r²SCAN run on monoclinic Ag₄Te₂Se (C2/m, monoclinic) finished: interband ε2 averaged over 800–2500 nm = 7.8
r²SCAN run on orthorhombic LaAuGa (Imm2, orthorhombic) finished: interband ε2 averaged over 800–2500 nm = 34